Calculated properties

Calculations on monoclinic K$_2$La$_2$PaS$_6$ (potassium lanthanum protactinium sulfide) [No. 12] with r2SCAN+rVV10 yield an enthalpy of formation of -2.10 eV per atom.